the W atom adsorbed on the (111) surface of bcc W (ideal truncation of the bulk crystal) was studied in PBEsol (remark: the same calculation in r2SCAN missed its lab check; this ideal face wouldn't be stable in equilibrium), where its activation energy for migration equals 2.61 eV and its activation energy of diffusion, formation plus migration equals 2.80 eV. MgO (Fm-3m, No. 225) (under uniaxial tension along [100], all other stress components relaxed) was studied in r2SCAN (remark: past the first instability in r2SCAN), where its Cauchy stress at 12.5% tensile strain equals 16.2 GPa, its Cauchy stress at 15% tensile strain equals 16.9 GPa, its Cauchy stress at 17.5% tensile strain equals 17.1 GPa, its Cauchy stress at 20% tensile strain equals 17.0 GPa and its Cauchy stress at 22.5% tensile strain equals 16.6 GPa. The reaction SiH2Cl2(g) → SiH2Cl* + Cl* (dissociative adsorption) at the two atoms of the upper terrace's last dimer (bare Si and bare Si) on otherwise H-covered Si(001)-2×1 with rebonded SB steps (4.73 nm² cell) was studied in transition-state theory on RPBE//r2SCAN+rVV10 (remark: r2SCAN+rVV10 missed its lab check on barriers), where its log10(rate/s⁻¹) per free site from the gas at 1 Torr, 400 °C equals -0.7, its log10(rate/s⁻¹) per free site from the gas at 1 Torr, 600 °C equals -0.2, its log10(rate/s⁻¹) per free site from the gas at 1 Torr, 800 °C equals 0.2 and its log10(rate/s⁻¹) per free site from the gas at 1 Torr, 1000 °C equals 0.5. Within ωB97M-V//ωB97X-D3(BJ), the gas-phase dissociative ionization e⁻ + AlPhCl → AlCl⁺ + Ph + 2 e⁻ (remark: not checked against measurements) is found to have a 0 K thermochemical threshold energy of 11.03 eV. Within RPBE//r2SCAN+rVV10, the reaction H* + H* → H2(g) (recombinative desorption) at a threefold atom at the trench's edge and the dimer atom that it bears (Ga-H and As-H) on otherwise adsorbate-free β2(2×4) GaAs(001) (A = 2.55 nm² per surface cell) (remark: r2SCAN+rVV10 missed its lab check on barriers; a higher saddle may lie on the way) is found to have an activation energy of 1.45 eV and an E_b,rev referenced to the adsorbed products of 1.49 eV. Within r2SCAN+rVV10, perovskite SrTiO3 ((001) film clamped to the lattice of SrMoO3, space group Ima2) (remark: not checked against measurements) is found to have a relative contribution of O orbitals to the VB edge of 0.98, a relative contribution of Ti orbitals to the CB edge of 0.92 and a relative contribution of O orbitals to the CB edge of 0.05. Within transition-state theory on rev-vdW-DF2//r2SCAN+rVV10, the reaction SiH2Cl* → SiH2* + Cl* (further dissociation; following SiH2Cl2 → SiH2Cl* + Cl*; the grafted Si is bonded to three Ru of the surface) on bare Ru(0001) surface (A = 1.01 nm² per surface cell) (remark: not checked against measurements; a ligand had already left the adsorbed group, unlike in the equation; the starting fragment isn't quite the equation's) is found to have a log10 of the rate constant in s⁻¹ at 100 °C of 8.8, a log10 of the rate constant in s⁻¹ at 200 °C of 9.1, a log10 of the rate constant in s⁻¹ at 300 °C of 9.3 and a log10 of the rate constant in s⁻¹ at 400 °C of 9.5. Within ωB97M-V//ωB97X-D3(BJ), the reactant complex of the gas-phase protolysis Ni(tmeda)Cl2 + HCOOH → Ni(tmeda)(HCOO)Cl + HCl (triplet; tmeda: tetramethylethylenediamine) (remark: not checked against measurements) is found to have a H − H(separated reactants) at 298 K of -64.6 kJ/mol.